DFT results

Crystal & System & Method & Remark & in-plane dilation Δr of the opening, as the mean displacement of the closest atoms away from the guest [Å] & Displacement of the most displaced sheet atom [Å] & Membrane deformation energy [eV] & Total spin magnetic moment [Bohr magnetons] \\
\hline
one molecule of H$_2$O on a pristine free-standing double layer of hexagonal SiO$_2$ & at the transition state for passing through & r²SCAN+rVV10 & - & 0.01 & 0.11 & 0.11 & 0.00 \\
N$_2$/graphene (one molecule, free-standing sheet, one C6 ring missing, 6 rim C replaced by N) & at the transition state for passing through & r²SCAN+rVV10 & - & 0.02 & 0.02 & 0.01 & 0.00 \\
one N2 molecule on free-standing monolayer h-BN with a ten-atom hole (two fused rings) whose 8 rim atoms each carry one H & the relaxed defect's two sides differ, and one is called the upper, at the transition state for passing through & r²SCAN+rVV10 & - & 0.10 & 1.15 & 0.15 & 0.00 \\
one H2O molecule on free-standing pristine monolayer InSe & at the transition state for passing through & r²SCAN+rVV10 & bonds of the sheet break open & 0.80 & 1.49 & 2.27 & 0.00 \\